DFT results

| crystal | symmetry | method | shear modulus (Hill average) [GPa] | Young's modulus (Hill average) [GPa] | Poisson's ratio (Hill average) | Vickers hardness (empirical estimate) [GPa] | longitudinal speed of sound in a polycrystal [km/s] | transverse speed of sound in a polycrystal [km/s] |
|---|---|---|---|---|---|---|---|---|
| Ga2Al2P3Sb | Amm2 | PET-MAD-S 1.6 (machine-learned potential) | 39.65 | 99.84 | 0.259 | 5.987 | 5.683 | 3.241 |